Simulation summary

r²SCAN+rVV10//rev-vdW-DF2 run on Ga(C6H15N)Br3 crystal (C6H15N: SMILES CCN(CC)CC), molecular crystal, space group Pna21, 4 formula units per primitive cell, hypothetical packing copied from the Al analogue, an ordered model of a disordered crystal (remark: the same calculation in rev-vdW-DF2 missed its lab check on differences between like compounds) finished: sublimation energy at 0 K without ZPE = 117.4 kJ/mol, latent heat of sublimation at 298 K, estimated by subtracting 2RT from the static energy = 112.4 kJ/mol